Calculated properties

rev-vdW-DF2//r2SCAN+rVV10 run on hydroxylated monoclinic HfO2(-111), with 2.3 terminal OH and 2.3 bridging OH per nm², reaction Mo(CO)6 → MoC6O6* (in which the surface's O-H bond parts), 1.31 nm² cell (remark: not checked against measurements) finished: reaction energy with the products still adsorbed, referenced to the separated reactants = -0.75 eV
transition-state theory on optB88-vdW//r2SCAN+rVV10 run on amorphous SiO2 with 4.1 OH per 100 Å² of surface, reaction O-H* + MoCl5 → O-MoCl4* + HCl at a full inhibitor layer of phenol (bound by phenol + OH* → C6H5O* + H2O; 4.1 per nm²), less one molecule per cell,, 1.45 nm² surface unit cell, gas-phase pressure of 10 Pa (remark: not checked against measurements; one patch of a glass that a learned potential made; the slab has a lower form; with estimated vibrations) finished: log10 of the rate constant from the adsorbed state in s⁻¹ at 400 °C = -4.8
r2SCAN+rVV10 run on bare (111) face of copper, tricarbonyl(trimethylenemethane)ruthenium adsorbed on a full inhibitor layer of (dimethylamino)dimethyl(octyl)silane (bound by SiMe2(nOct)(NMe2) → SiC12H28N* + ½ H2; 1.3 per nm²), in-plane cell area 1.48 nm² (remark: not checked against measurements) finished: molecular ΔE_ads (negative for binding) = -0.59 eV
transition-state theory on rev-vdW-DF2//r2SCAN+rVV10 run on bare (110) face of tungsten, reaction [C4H9S]* + AlCl3 → Cl* + [C4H9S]AlCl2* at a full inhibitor layer of butanethiol (bound by BuSH → C4H9S* + ½ H2; 6.1 per nm²), less one molecule per cell,, 1.48 nm² surface unit cell, gas-phase pressure of 10 Pa (remark: not checked against measurements; from a constrained structure, not a true saddle; other bonds change too; the reference layer relaxed to a lower form; the top may be a constrained point on the way into the layer; with estimated vibrations) finished: base-10 logarithm of the reverse rate coefficient in s⁻¹ at 250 °C = -2.3
rev-vdW-DF2//r2SCAN+rVV10 run on bare (0001) face of ruthenium, reaction [C5H14NSi]* + Hf(OiPr)4 → OiPr* + [C5H14NSi]Hf(OiPr)3* (Hf(OiPr)4 = tetraisopropoxohafnium) at a full inhibitor layer of (dimethylamino)trimethylsilane (bound by SiMe3(NMe2) → SiC5H14N* + ½ H2; 1.9 per nm²), in-plane cell area 1.57 nm² (remark: not checked against measurements; an unconfirmed saddle) finished: activation barrier from the adsorbed state = 2.35 eV
r2SCAN+rVV10 run on clean (100) surface of TiN, reaction [C5H7N2]* + Ru(tmm)(CO)3 → [C5H7N2]Ru(tmm)(CO)2* + CO (Ru(tmm)(CO)3 = tricarbonyl(trimethylenemethane)ruthenium) at a full inhibitor layer of 1,3-dimethylimidazol-2-ylidene (bound by IMe → C5H7N2* + ½ H2; 3.4 per nm²), in-plane cell area 1.78 nm² (remark: not checked against measurements; from a constrained structure, not a true saddle; its electronic state is in doubt) finished: activation barrier from the adsorbed state = 4.07 eV